Calculated properties

## hydroxylated monoclinic HfO2(-111), with 2.3 terminal OH, 2.3 bridging OH and 2.3 H2O per nm², surface Hf atom (bonded to 6 O, and to Cl of the adsorbate; 2.4 Å below the adsorbate-free surface's top heavy atom) beside reacted HCl (split into Cl (on Hf) and H (on O)), coverage 0.76 per nm²
r2SCAN ΔSCF on r2SCAN+rVV10 geometries results
remark: its lab check passed, but had no case like this; other products may be lower; less sure for a transition metal in a compound
ΔEB(Hf 4f7/2) relative to the substrate line: 0.23 eV
initial-state contribution to the Hf 4f7/2 core-level shift relative to the substrate peak: 0.20 eV
Hf 4f7/2 final-state shift vs. the substrate line: 0.03 eV